Simulation summary

Crystal; Symmetry; Functional; Electrons per atom (filled shells, Nb 4d); Electrons per atom (filled shells, Cl 3p); Band centre from the valence band top (filled shells, Cl 3p) [eV]
FrNbCl6; C2/c, #15; r2SCAN+rVV10; 3.4; 5.4; -1.41